{"compound": "Co4HfZrSi3Ge", "space_group": "Amm2", "method": "PBE", "average DOS within approximately ±0.4 eV of the Fermi level [states/eV per atom]": 0.637, "mixing energy relative to Co4HfZrSi4 and Co4HfZrGe4 in the Cmmm structure [meV per atom]": 1.955}
{"compound": "Sn3Si7", "space_group": "R3m", "system": "As substituting for Si (site 7 of 7), 14.3% As", "method": "LDA", "average DOS within approximately ±0.4 eV of the Fermi level [states/eV per atom]": 0.142}
{"compound": "MoW2N3", "space_group": "R32", "system": "Cl substituting for N, 1 in 12", "method": "PBEsol", "average DOS within approximately ±0.4 eV of the Fermi level [states/eV per atom]": 0.474}
{"compound": "O6 Sr2 Ta1 Ti1", "space_group": "P4/mmm", "system": "Ba_Sr, 1 in every 8 substituted", "method": "PBE", "average DOS within approximately ±0.4 eV of the Fermi level [states/eV per atom]": 0.218}
{"compound": "Mo1 S4 V1", "space_group": "P-3m1", "system": "Al_V, x_Al = 25%", "method": "PBE+D3(BJ)", "average DOS within approximately ±0.4 eV of the Fermi level [states/eV per atom]": 0.276, "spin polarization P close to the Fermi level [%]": -15.22, "net μ_spin per cell [Bohr magnetons]": 2.389, "largest atomic spin magnetic moment [Bohr magnetons]": 0.768}
{"compound": "TaWS2Se2", "space_group": "P3m1", "system": "I substituting for Se (next to 3 W), 1 in 8", "method": "LDA", "remark": "doubtful: the average over energy may be far from the value at the Fermi level itself, and can even change the other way", "average DOS within approximately ±0.4 eV of the Fermi level [states/eV per atom]": 0.344}
{"compound": "Ga3 Zr1", "space_group": "I4/mmm", "method": "RPBE", "average DOS within approximately ±0.4 eV of the Fermi level [states/eV per atom]": 0.311}
{"compound": "W", "space_group": "Im-3m", "method": "LAK", "average DOS within approximately ±0.4 eV of the Fermi level [states/eV per atom]": 0.365}